First-principles data

We ran r2SCAN on the Sr-Ag-In compound Sr2AgIn3 (#8) and found that its electric field gradient (EFG) V_zz at silver nuclei is 6.05 ×10²¹ V/m² and its EFG asymmetry (Ag) is 0.17.
We ran r2SCAN on the Ca-Au-Sn compound CaAu3Sn3 (#11) and found that its formation energy per atom is -0.34 eV atom⁻¹.